Computed values

reduced-density amorphous InGaZnO₄ (ρ = 5.24 g cm⁻³), In atom (bonded to 5 O; 3.43 Å from the defect) at an O vacancy (charge 0; the missing O was bonded to 2 In and 1 Ga; nearest metals In at 1.7 Å, In at 1.8 Å, Ga at 2.2 Å, Ga at 2.9 Å and In at 3.4 Å)
functional: LAK on r2SCAN geometries
remark: such values missed their lab check, which had only other elements; a learned potential made the glass
QCC C_Q for In-115: -375 MHz